According to PBEsol+DMFT, Zn7NbSe8 [P-4m2, tetragonal] (long dopant–dopant distance) has a max. long-lived d moment (PM state) of 2.396 μB and a largest equal-time local magnetic moment of any d shell of 2.667 μB.
At the BEEF-vdW level, Cu substituting for Al in β-Al2TiO5 [Cmcm] (1 in 12) (remark: doubtful: it includes the strain energy of another functional's geometry) shows a substitution energy of 7.4 eV.